Calculated properties

Task: estimate the LDA result for Sn5As4P [I4/mmm] (remark: doubtful).
Answer: average DOS within approximately ±0.2 eV of the Fermi level 0.415 states/eV per atom

Task: estimate the HISS result for Y$_{2}$IrIn [#123] (remark: doubtful).
Answer: average DOS within approximately ±0.2 eV of the Fermi level 0.471 states/eV per atom

Q: What does r2SCAN+rVV10 give for the (100) surface of Rh2PdSn [I4/mmm] (6.1 Å film)?
A: The average DOS within approximately ±0.2 eV of the Fermi level is 1.228 states/eV per atom.

Q: What does r2SCAN+SOC give for a (10-10) slab of CaLa$_{2}$Te$_{3}$ [#164] (film 7.8 angstroms in thickness)?
A: The average DOS within approximately ±0.2 eV of the Fermi level is 0.998 states/eV per atom.

Task: estimate the PBEsol result for a (101) slab of ordered CoGa$_{0.8}$Al$_{0.2}$ [#123] (film 5.6 angstroms in thickness).
Answer: average DOS within approximately ±0.2 eV of the Fermi level 0.896 states/eV per atom, spin polarization near the Fermi level -32.97 % and maximum spin magnetic moment on a single atom 1.356 μB

Q: What does r2SCAN+rVV10 give for a (11-20) slab of CoNi$_{2}$Cu [#166] (film 4.9 angstroms in thickness)?
A: The average DOS within approximately ±0.2 eV of the Fermi level is 0.791 states/eV per atom, the spin polarization near the Fermi level is -61.64 % and the maximum spin magnetic moment on a single atom is 2.113 μB.

Task: estimate the r2SCAN+SOC result for a (100) slab of Ta$_{3}$NbV [#12] (film 13.2 angstroms in thickness).
Answer: average DOS within approximately ±0.2 eV of the Fermi level 1.466 states/eV per atom

Task: estimate the r²SCAN result for the (100) surface of Au4Al [I4/m] (10.8 Å film).
Answer: average DOS within approximately ±0.2 eV of the Fermi level 0.283 states/eV per atom